adsorbate-free Si₀.₅Ge₀.₅(100) with p(2×2) dimer buckling, one impact of a neutral 35 eV Ar atom, θ_i = 0°, aim point 0.1 Å off the centre of the largest gap between the top atoms, impact parameters 0.51 Å to Ge (2.9 Å below the top) and 1.52 Å to Ge (4.3 Å below the top), T = 0 K, depth zero at the host's topmost atom and positive inward by r²SCAN molecular dynamics (remark: one trajectory, not a mean) → depth coordinate of the projectile at time 1 fs -2.12 Å, depth coordinate of the projectile at time 6 fs -1.47 Å, depth coordinate of the projectile at time 11 fs -0.82 Å, depth coordinate of the projectile at time 16 fs -0.17 Å, depth coordinate of the projectile at time 21.2 fs 0.48 Å, depth coordinate of the projectile at time 26.8 fs 1.12 Å
pristine (100) facet of TiN, one impact of a neutral 35 eV Ar atom, normal-incidence trajectory aimed 0.1 Å off the highest atom (N), 0.10 Å from N at the top and 0.10 Å from Ti at depth 2.2 Å below the top, slab at 0 K, depths from the highest host atom, positive downward by r²SCAN molecular dynamics (remark: one trajectory, not a mean) → depth coordinate of the projectile at time 37.2 fs -0.35 Å, depth coordinate of the projectile at time 63.5 fs -0.72 Å, depth coordinate of the projectile at time 100.1 fs -1.92 Å, depth coordinate of the projectile at time 113.6 fs -2.57 Å, depth coordinate of the projectile at time 124.9 fs -3.22 Å, depth coordinate of the projectile at time 146.8 fs -4.49 Å
monolayer WS₂, one impact of a neutral 5 eV Cl atom, θ = 0°, impact point 0.1 Å from the topmost W, trajectory 1.77 Å and 1.80 Å from two uppermost S atoms, T = 0 K, depth measured downward from the host's top atom, negative above it by r²SCAN molecular dynamics (remark: one trajectory, not a mean) → depth coordinate of the projectile at time 95.7 fs -2.05 Å, depth coordinate of the projectile at time 113.1 fs -2.63 Å, depth coordinate of the projectile at time 130.5 fs -3.21 Å, depth coordinate of the projectile at time 148.6 fs -3.78 Å
F/Si(100) at a coverage of 13.5 atoms/nm² (starting from the clean p(2×2) buckled-dimer surface), one impact of a neutral 50 eV Ar atom, 55° off-normal incidence, trajectory 1.98 Å from F sitting 1.0 Å above the top and 0.81 Å from F sitting 0.9 Å above the top, 0 K substrate, depths referenced to the uppermost host atom, positive downward, negative above it by r²SCAN molecular dynamics (remark: the slab is thin for this impact; one trajectory, not a mean) → depth coordinate of the projectile at time 26.2 fs -1.91 Å, depth coordinate of the projectile at time 30.9 fs -1.61 Å, depth coordinate of the projectile at time 44.8 fs -1.32 Å, depth coordinate of the projectile at time 72.6 fs -2.19 Å, depth coordinate of the projectile at time 92.5 fs -2.92 Å, depth coordinate of the projectile at time 122.6 fs -4.09 Å